DFT results

When Ti₅Zn₆In in Immm, No. 71 is calculated with r2SCAN, the 3d-projected local density of states at the Fermi level per eV per titanium atom is 0.73, the 3d-projected local density of states at the Fermi level per eV per zinc atom is 0.011, the 5s-projected local density of states at the Fermi level per eV per indium atom is 0.039 and the 5p-projected local density of states at the Fermi level per eV per indium atom is 0.19.
We ran r2SCAN on Sc4PdSnO in Cmcm and found that its 3d-projected local density of states at the Fermi level per eV per scandium atom is 0.61, its 4d-projected local density of states at the Fermi level per eV per palladium atom is 0.11, its 5s-projected local density of states at the Fermi level per eV per tin atom is 0.004, its 5p-projected local density of states at the Fermi level per eV per tin atom is 0.099 and its 2p-projected local density of states at the Fermi level per eV per oxygen atom is 0.024.
When TiRuC in P6̄2m, No. 189 is calculated with r2SCAN, the 3d-projected local density of states at the Fermi level per eV per titanium atom is 0.84, the 4d-projected local density of states at the Fermi level per eV per ruthenium atom is 0.69 and the 2p-projected local density of states at the Fermi level per eV per carbon atom is 0.16.
We ran r2SCAN on Mn₂Pt₈P in P4/mmm, No. 123 and found that its 3d-projected local density of states at the Fermi level per eV per manganese atom is 0.19, its 5d-projected local density of states at the Fermi level per eV per platinum atom is 0.61 and its 3p-projected local density of states at the Fermi level per eV per phosphorus atom is 0.18.
When Y4GaCTe in Cmcm is calculated with r2SCAN, the 4d-projected local density of states at the Fermi level per eV per yttrium atom is 0.82, the 4s-projected local density of states at the Fermi level per eV per gallium atom is 0.012, the 4p-projected local density of states at the Fermi level per eV per gallium atom is 0.22, the 2p-projected local density of states at the Fermi level per eV per carbon atom is 0.11, the 5s-projected local density of states at the Fermi level per eV per tellurium atom is 0.012 and the 5p-projected local density of states at the Fermi level per eV per tellurium atom is 0.040.
When La₅Ru₂Sn in I4/mcm, No. 140 is calculated with r2SCAN, the 5d-projected local density of states at the Fermi level per eV per lanthanum atom is 1.06, the 4f-projected local density of states at the Fermi level per eV per lanthanum atom is 0.11, the 4d-projected local density of states at the Fermi level per eV per ruthenium atom is 0.44, the 5s-projected local density of states at the Fermi level per eV per tin atom is 0.029 and the 5p-projected local density of states at the Fermi level per eV per tin atom is 0.40.
When Fe₂Pd₅Pt₅ in C2/m, No. 12 is calculated with r2SCAN, the 3d-projected local density of states at the Fermi level per eV per iron atom is 0.43, the 4d-projected local density of states at the Fermi level per eV per palladium atom is 0.60 and the 5d-projected local density of states at the Fermi level per eV per platinum atom is 0.69.
We ran r2SCAN on CuGaAl₄ in I4₁/amd, No. 141 and found that its 3d-projected local density of states at the Fermi level per eV per copper atom is 0.075, its 4s-projected local density of states at the Fermi level per eV per gallium atom is 0.041, its 4p-projected local density of states at the Fermi level per eV per gallium atom is 0.20 and its 3p-projected local density of states at the Fermi level per eV per aluminum atom is 0.17.
When Rb₈Au₅Cl in I4̄, No. 82 is calculated with r2SCAN, the 5d-projected local density of states at the Fermi level per eV per gold atom is 0.011 and the 3p-projected local density of states at the Fermi level per eV per chlorine atom is 0.082.
When Pd₄Pt₄In in I4/mmm, No. 139 is calculated with r2SCAN, the 4d-projected local density of states at the Fermi level per eV per palladium atom is 0.88, the 5d-projected local density of states at the Fermi level per eV per platinum atom is 1.18, the 5s-projected local density of states at the Fermi level per eV per indium atom is 0.078 and the 5p-projected local density of states at the Fermi level per eV per indium atom is 0.15.
When Ca₂RhPtZn in Imm2, No. 44 is calculated with r2SCAN, the 3d-projected local density of states at the Fermi level per eV per calcium atom is 0.20, the 4d-projected local density of states at the Fermi level per eV per rhodium atom is 0.39, the 5d-projected local density of states at the Fermi level per eV per platinum atom is 0.15 and the 3d-projected local density of states at the Fermi level per eV per zinc atom is 0.012.
When Mn₂AlSi in I4/mmm, No. 139 is calculated with r2SCAN, the 3d-projected local density of states at the Fermi level per eV per manganese atom is 0.94, the 3p-projected local density of states at the Fermi level per eV per aluminum atom is 0.13 and the 3p-projected local density of states at the Fermi level per eV per silicon atom is 0.23.
We ran r2SCAN on ScPd₉In₂ in P4/mmm, No. 123 and found that its 3d-projected local density of states at the Fermi level per eV per scandium atom is 0.35, its 4d-projected local density of states at the Fermi level per eV per palladium atom is 0.68, its 5s-projected local density of states at the Fermi level per eV per indium atom is 0.17 and its 5p-projected local density of states at the Fermi level per eV per indium atom is 0.17.
We ran r2SCAN on MgIr₅Zn₆ in Immm, No. 71 and found that its 5d-projected local density of states at the Fermi level per eV per iridium atom is 0.42 and its 3d-projected local density of states at the Fermi level per eV per zinc atom is 0.018.
We ran r2SCAN on LaMgPt₂Ga₂ in P3̄m1, No. 164 and found that its 5d-projected local density of states at the Fermi level per eV per lanthanum atom is 0.89, its 4f-projected local density of states at the Fermi level per eV per lanthanum atom is 0.10, its 5d-projected local density of states at the Fermi level per eV per platinum atom is 0.28, its 4s-projected local density of states at the Fermi level per eV per gallium atom is 0.046 and its 4p-projected local density of states at the Fermi level per eV per gallium atom is 0.73.
We ran r2SCAN on Mn3Rh4Sn in I4/mmm and found that its 3d-projected local density of states at the Fermi level per eV per manganese atom is 0.43, its 4d-projected local density of states at the Fermi level per eV per rhodium atom is 0.47, its 5s-projected local density of states at the Fermi level per eV per tin atom is 0.025 and its 5p-projected local density of states at the Fermi level per eV per tin atom is 0.15.